First-principles data

When a Zn atom (bonded to 4 O at 1.95 to 2.02 Å) in amorphous InGaZnO4 quenched at 270 K/ps (quenched sample no. 3, free of defects) is calculated with r2SCAN with semicore states (remark: such values missed their lab check; a learned potential made the glass), the quadrupole coupling C_Q of ⁶⁷Zn is -22.0 MHz.
We ran rev-vdW-DF2 on an ordered monolayer of the carboxylic acid C11H5F17O2 (R-COOH → RCOO* + H*, R = 1H,1H,2H,2H-perfluorodecyl, H* on a surface anion) on adsorbate-free monoclinic ZrO2(-111) surface (surface density 3.38 molecules per nm², 3 in each cell) (remark: not checked against measurements) and found that its reaction energy per molecule (from the uncoated surface and the gas, negative if favourable) is -2.74 eV and its reaction energy per area (from the uncoated surface and the gas, negative if favourable) is -9.3 eV/nm².
We ran GGA-PBEsol on randomly placed P atoms on Si sites in CoSi (P213) (6.2 per 100 lattice sites, or 12% of the Si sites) and found that its typical distance from P to the nearest P is 3.29 Å, its typical distance from P to the nearest Si is 2.72 Å, its typical distance from P to the nearest Co is 2.25 Å, its typical distance from Si to the nearest Si is 2.68 Å, its typical distance from Si to the nearest Co is 2.30 Å and its typical distance from Co to the nearest Co is 2.65 Å.
We ran HSE06 ΔSCF on r2SCAN geometries on the aluminum-silicon pair (Al_Zr–Si_Hf) in HZO (Pc) (polar orthorhombic phase, Hf and Zr in alternate (001) planes, charge -1, atom: Al with 6 O at 1.90 to 2.10 Å, part of the defect) (remark: such values missed their lab check, which had only other elements) and found that its core-level Al 2p binding-energy shift (relative to Al on Hf's site at charge -1) is -0.18 eV.